Calculated properties

When CaPb15Zr16O48 in #44 is calculated with HSE06, the net magnetic moment is 0.00 μB/atom. We ran r²SCAN+rVV10 on RbCu3S2 in #12 and found that its formation energy is -0.57 eV/atom. When HfFeAl in Cmcm is calculated with r²SCAN, the shear modulus is 94 GPa and the Young's modulus is 228 GPa. When Hf2InN in #194 is calculated with r²SCAN, the formation energy is -1.16 eV/atom. We ran RPBE on a Ca9Si5(11-20) slab in #176 and found that its adsorption energy of O by RPBE is -2.23 eV. When a neutral vacancy on the O sublattice (V_O) in thallium molybdate in #5 is calculated with r²SCAN+rVV10, the change of the net moment by a vacancy is 0.00 μB. We ran the study of adsorption in HSE06+D4 (starting from r²SCAN's structures) on a Sc2N(0001) slab in #166 and found that its adsorption energy of O by HSE06+D4 is -3.93 eV. When NiVO4 in #12 is calculated with r²SCAN, the density is 4.39 g/cm³, the energy above competing phases is 60 meV/atom, the cohesive energy is 5.30 eV/atom and the states at Fermi level is 0.26 per eV per atom. When LaCu4Ag in Cmmm is calculated with r²SCAN, the formation energy is -0.13 eV/atom. When a BiTa7O19(10-12) slab in #188 is calculated with r²SCAN, the surface energy is 1.22 J/m2. We ran HSE06, as a correction to r²SCAN+rVV10 on a struvite-type RbMgAsO4·6H2O(110) slab and found that its ionisation energy by HSE06 is 7.77 eV and its electron affinity by HSE06 at the most stable face is 1.43 eV. When chalcopyrite BeSiAs2 is calculated with HSEsol, the theoretical band gap is 1.55 eV. When chromium gallium carbide MAX phase (no spin) is calculated with r²SCAN, the volume is 10.9 Å³/atom. When AsTe2 in #12 is calculated with r²SCAN+D4, the volume is 29.7 Å³/atom. We ran r²SCAN on interstitial He (He_i) in zircon-type yttrium arsenate in #141 and found that its change of the cell's net moment with one He atom added is 0.00 μB. When SnIrSe in #14 is calculated with r²SCAN, the density is 10.59 g/cm³, the energy above competing phases is 11 meV/atom and the cohesive energy is 4.76 eV/atom.